Ba2Mg2P2O (I4/mmm) was studied in MACE-MPA-0 (machine-learned potential) (remark: without LO-TO splitting), where its ω_max(Γ) equals 274 cm-1.
Within HSE06+D3(BJ), BiRhI6 (C2) (remark: without LO-TO splitting) is found to have an ω_max(Γ) of 215 cm-1.
Within PET-MAD-S 1.6+D3(BJ) (machine-learned potential), K3Sc2AlSb3H3 (R3) (remark: without LO-TO splitting) is found to have an ω_max(Γ) of 1611 cm-1.
ZnMoN2 (P63/mmc) (-0.75% biaxial strain in the (10-10) plane) was studied in HSE (remark: without LO-TO splitting), where its ω_max(Γ) equals 787 cm-1.